Calculated properties

CoCl adsorbed on Si-terminated CoSi2(111) precovered with 9.0 Cl per nm², 1.12 nm² cell / rev-vdW-DF2 (remark: the surface itself rearranges; the layer rearranges into a higher form than its reference, and a lower one may exist; may include a further rebuilding of the surface) / minimum adsorbate–surface Co–Si distance: 2.25 Å / shortest Co(adsorbate)–Co(surface) bond length: 2.61 Å / d(Co–Cl) in the adsorbate: 2.10 Å